Calculated properties

GGA-PBEsol run on AsP7Ta4 (space group No. 1) finished: E_form = -0.7 eV per atom
HSE run on yttrium gold arsenide YAu2As2 (space group No. 164) finished: E_form = -0.6 eV per atom
r2SCAN+SOC run on Cs5AgCl4 (space group I4/mmm), -1.6% uniaxial strain along [001] finished: strain energy = 1.076 meV/atom, uniaxial tensile stress (negative in compression) = -0.499 GPa
GGA-PBEsol run on Se2TeZn3 (space group No. 44) finished: bulk modulus B_0 = 60 GPa
r²SCAN run on magnesium copper aluminum selenide Mg2CuAlSe4 (space group No. 121) (remark: without LO-TO splitting) finished: highest Γ-point phonon frequency = 349 cm⁻¹
AM05 run on tantalum nickel silicide TaNiSi (space group No. 216) finished: E_form = -0.4 eV per atom
HSE run on calcium copper gold oxide Ca2CuAuO4 (space group No. 123) finished: E_form = -1.5 eV per atom
HISS run on yttrium platinum nickel boride YPt2NiB (space group No. 123) finished: N(E) within ~0.2 eV of E_F = 0.405 states/eV per atom
r²SCAN run on francium rubidium silver telluride FrRbAg2Te2 (space group No. 164) finished: calculated direct gap E_g,dir = 0.830 eV
GGA-PBEsol run on Cu2HgSe2SiTe2 (space group No. 5) finished: bulk modulus B_0 = 62 GPa
MACE-MPA-0 (machine-learned potential) run on manganese gallium tin silicide Mn6GaSn2Si3 (space group No. 65) (remark: doubtful: the cell and its end members may not have kept one structure) finished: mixing enthalpy with respect to P4/mmm Mn2GaSi and P4/mmm Mn2SnSi = 4.371 meV/atom
HSE run on aluminum orthoniobate (space group No. 216) finished: polycrystalline Poisson's ratio ν (Hill average) = 0.396, speed of sound (longitudinal, polycrystalline) = 7.827 km s⁻¹, transverse acoustic velocity v_T in polycrystalline form = 3.248 km s⁻¹, elastic Debye temperature θ_D = 382.5 K
r²SCAN run on strontium lanthanum platinum germanide SrLaPt2Ge6 (space group No. 38) finished: V/N = 20 A^3/atom
DSH run on zinc aluminum bismuth oxide Zn2AlBiO6 (space group No. 146) finished: calculated band gap = 3.4 eV
OFR2 run on Nb-V-Re compound NbVRe2 (space group No. 225) finished: V/N = 15 A^3/atom
SCAN0 run on CdGa4As4S (space group R3m), on the lattice of ZnGa4As4S finished: calculated band gap = 2.4 eV